## Fe3CrO6 [#36]
HSE results
band gap by HSE06: 2.74 eV

## β-Zr2N2S
r²SCAN results
net magnetic moment: 0.00 μB/atom

## Ra2TeF2 [#164]
r2SCANh results
volume: 31.5 Å³/atom

## LiTi2O2 [#166]
r²SCAN results
formation energy: -2.34 eV/atom

## Mg(SO3F)2·H2O [P2/c]
HSE06+D3 results
calculated least direct gap: 7.88 eV
density: 2.26 g/cm³
energy above competing phases: 32 meV/atom

## Na2Mg(SeO4)2·2H2O [P-1]
r2SCAN+rVV10 results
volume: 10.6 Å³/atom

## SbBrF2 [P21]
r2SCAN+D4 results
volume: 21.1 Å³/atom

## Ba2MgB6O12 [R-3]
r²SCAN results
net magnetic moment: 0.00 μB/atom

## Zn2Fe3CrO8 [#166]
r2SCAN+U results
net magnetic moment: 0.86 μB/atom

## MnNbCl6 [#148]
r2SCAN+U+rVV10 results
remark: the magnetic order is undecided
largest atomic moment: 4.45 μB
magnetisation: 0.00 T

## RbCoCrF6 [#216]
r2SCAN+U results
net magnetic moment: 0.67 μB/atom

## VIr3 [#221]
GGA-PBE results
formation energy: -0.49 eV/atom